Q: What does r2SCAN+rVV10 on rescaled PBEsol geometries give for the open step edge parallel to [11-2] between (111) terraces of Rh (space group No. 225) (no reconstruction, monolayer-high, from the (132) vicinal surface with 5.3 Å wide terraces) (remark: this method missed its lab check; run without spin, though a magnetic state lies lower)?
A: The ledge formation energy per edge repeat unit is 1098 meV and the step energy per unit length is 236.3 meV/Å.

Task: estimate the ωB97X-D3(BJ) result for an intermediate of the gas-phase ligand exchange Pt(MeCp)(CH3)3 + Al(CH3)3 → Pt(CH3)4 + Al(MeCp)(CH3)2 (on the singlet surface, new bonds made with the old ones still present).
Answer: r_Al–C (bond formed during the reaction) 2.06 Å and Mayer bond order (MBO) of the Al–C bond created during the reaction 1.09